1. SrCaPd4Sn2 (P-6m2): r2SCAN elastic constant C11 144 GPa, elastic constant C12 64.8 GPa, elastic constant C13 21.6 GPa, elastic constant C33 45.9 GPa, elastic constant C44 22.2 GPa
2. CuSiO3 (Pmma, no. 51): r²SCAN+rVV10 elastic constant C44 20.0 GPa, elastic constant C55 20.2 GPa, elastic constant C66 58.8 GPa
3. Ba5Ir2 (C2/c): r2SCAN elastic constant C44 12.1 GPa, elastic constant C55 11.7 GPa, elastic constant C66 3.8 GPa, elastic constant C15 -0.6 GPa, elastic constant C25 -4.5 GPa, elastic constant C35 -4.2 GPa
4. Ca3HfZr2N6 (C2/m, no. 12): r2SCAN elastic constant C44 138 GPa, elastic constant C55 149 GPa, elastic constant C66 129 GPa, elastic constant C15 3.6 GPa, elastic constant C25 7.7 GPa, elastic constant C35 11.4 GPa
5. TiIr2 (C2/m, no. 12): r2SCAN elastic constant C11 471 GPa, elastic constant C12 219 GPa, elastic constant C13 159 GPa, elastic constant C22 431 GPa, elastic constant C23 208 GPa, elastic constant C33 517 GPa
6. NiMnO(BO3) (Pc): r²SCAN+U elastic constant C44 101 GPa, elastic constant C55 59.7 GPa, elastic constant C66 49.6 GPa, elastic constant C15 12.8 GPa, elastic constant C25 0.9 GPa, elastic constant C35 22.7 GPa
7. LaRh3Pt2 (P6/mmm): r2SCAN elastic constant C11 275 GPa, elastic constant C12 144 GPa, elastic constant C13 124 GPa, elastic constant C33 376 GPa, elastic constant C44 85.7 GPa
8. C20H30N10P2PtS2 (P-1, no. 2): r²SCAN+rVV10 elastic constant C44 5.5 GPa, elastic constant C55 4.9 GPa, elastic constant C66 11.6 GPa, elastic constant C14 -1.9 GPa, elastic constant C15 1.3 GPa, elastic constant C16 -0.1 GPa
9. ordered ScSb0.5As0.25P0.25 (P2/m, no. 10): r2SCAN elastic constant C44 65.1 GPa, elastic constant C55 64.5 GPa, elastic constant C66 48.0 GPa, elastic constant C15 -16.5 GPa, elastic constant C25 16.6 GPa, elastic constant C35 0.2 GPa
10. Ag2SnAsSe4 (P1): r2SCAN elastic constant C45 1.1 GPa, elastic constant C46 -0.9 GPa, elastic constant C56 3.6 GPa
11. In2Se (Cmcm, no. 63): r²SCAN+rVV10 elastic constant C44 10.9 GPa, elastic constant C55 14.8 GPa, elastic constant C66 45.0 GPa
12. BaNiP2O7 (P-1, no. 2): r²SCAN+U elastic constant C24 6.2 GPa, elastic constant C25 6.5 GPa, elastic constant C26 -3.1 GPa, elastic constant C34 -0.1 GPa, elastic constant C35 -5.1 GPa, elastic constant C36 4.5 GPa
13. La2Te4O11 (C2/c, no. 15): r2SCAN elastic constant C11 130 GPa, elastic constant C12 31.0 GPa, elastic constant C13 31.1 GPa, elastic constant C22 84.4 GPa, elastic constant C23 38.4 GPa, elastic constant C33 65.8 GPa
14. KBiCu2S3 (P-1, no. 2): r2SCAN elastic constant C11 64.2 GPa, elastic constant C12 24.9 GPa, elastic constant C13 21.7 GPa, elastic constant C22 48.3 GPa, elastic constant C23 24.3 GPa, elastic constant C33 54.0 GPa
15. Y2Cu3ZnAl4 (P-4m2): r2SCAN elastic constant C11 172 GPa, elastic constant C12 42.6 GPa, elastic constant C13 77.7 GPa, elastic constant C33 136 GPa, elastic constant C44 49.5 GPa, elastic constant C66 49.1 GPa
16. Ca3Zn4Al2 (C2/m, no. 12): r2SCAN elastic constant C44 38.1 GPa, elastic constant C55 21.0 GPa, elastic constant C66 41.5 GPa, elastic constant C15 -14.3 GPa, elastic constant C25 6.4 GPa, elastic constant C35 -14.2 GPa
17. Ni3Cu (Pmmm): r2SCAN elastic constant C11 344 GPa, elastic constant C12 175 GPa, elastic constant C13 99.4 GPa, elastic constant C22 259 GPa, elastic constant C23 168 GPa, elastic constant C33 338 GPa
18. Hf4ON (P2_1/c, no. 14): r2SCAN elastic constant C44 104 GPa, elastic constant C55 130 GPa, elastic constant C66 130 GPa, elastic constant C15 0.4 GPa, elastic constant C25 -1.0 GPa, elastic constant C35 -0.6 GPa
19. La2CoF8 (C2/m, no. 12): r²SCAN+U elastic constant C44 21.0 GPa, elastic constant C55 56.3 GPa, elastic constant C66 10.1 GPa, elastic constant C15 -16.7 GPa, elastic constant C25 28.4 GPa, elastic constant C35 9.7 GPa
20. CoGeOS (P21/m): r²SCAN+rVV10 (remark: elastically unstable) elastic constant C44 -9.1 GPa, elastic constant C55 11.6 GPa, elastic constant C66 67.1 GPa, elastic constant C15 -0.5 GPa, elastic constant C25 -0.4 GPa, elastic constant C35 0.0 GPa
21. ordered Ag2Te0.75Se0.25 (P1, no. 1): r2SCAN elastic constant C11 63.4 GPa, elastic constant C12 24.9 GPa, elastic constant C13 40.5 GPa, elastic constant C22 60.5 GPa, elastic constant C23 34.8 GPa, elastic constant C33 68.3 GPa
22. GdTa3O9 (C2/m, no. 12): r2SCAN elastic constant C44 90.2 GPa, elastic constant C55 121 GPa, elastic constant C66 61.9 GPa, elastic constant C15 -1.7 GPa, elastic constant C25 9.0 GPa, elastic constant C35 -36.6 GPa
23. GaSe2 (P-1, no. 2): r²SCAN+rVV10 elastic constant C45 3.6 GPa, elastic constant C46 5.2 GPa, elastic constant C56 2.6 GPa
24. Pb2WO5 (C2/m, no. 12): r2SCAN elastic constant C44 7.6 GPa, elastic constant C55 20.5 GPa, elastic constant C66 13.3 GPa, elastic constant C15 3.1 GPa, elastic constant C25 4.7 GPa, elastic constant C35 -16.0 GPa
25. ZrPtGa2 (Cmcm): r2SCAN elastic constant C44 55.1 GPa, elastic constant C55 101 GPa, elastic constant C66 59.3 GPa
26. Ba2Zn2Ga (C2/m, no. 12): r2SCAN elastic constant C44 10.8 GPa, elastic constant C55 8.4 GPa, elastic constant C66 10.4 GPa, elastic constant C15 5.3 GPa, elastic constant C25 -3.8 GPa, elastic constant C35 3.9 GPa
27. CaZn5Al7 (Imm2): r2SCAN elastic constant C11 105 GPa, elastic constant C12 64.7 GPa, elastic constant C13 63.4 GPa, elastic constant C22 114 GPa, elastic constant C23 59.9 GPa, elastic constant C33 110 GPa
28. Bi2Cu(SeO3)4 (P2_1/c, no. 14): r2SCAN elastic constant C46 -3.0 GPa
29. La4SbAsSe2 (P2/m, no. 10): r²SCAN+rVV10 elastic constant C11 116 GPa, elastic constant C12 35.9 GPa, elastic constant C13 52.4 GPa, elastic constant C22 119 GPa, elastic constant C23 53.5 GPa, elastic constant C33 102 GPa
30. C22H24N6O12Zn2 (P-1, no. 2): r²SCAN+rVV10 elastic constant C11 22.6 GPa, elastic constant C12 21.7 GPa, elastic constant C13 15.0 GPa, elastic constant C22 75.8 GPa, elastic constant C23 31.8 GPa, elastic constant C33 36.7 GPa
31. Ca2TiSnSi2O10 (P-1, no. 2): r2SCAN elastic constant C24 28.6 GPa, elastic constant C25 8.3 GPa, elastic constant C26 -24.2 GPa, elastic constant C34 -15.8 GPa, elastic constant C35 -3.9 GPa, elastic constant C36 -8.1 GPa
32. Y5RhZn4 (P4/mmm, no. 123): r2SCAN elastic constant C11 111 GPa, elastic constant C12 58.2 GPa, elastic constant C13 53.3 GPa, elastic constant C33 102 GPa, elastic constant C44 41.5 GPa, elastic constant C66 47.6 GPa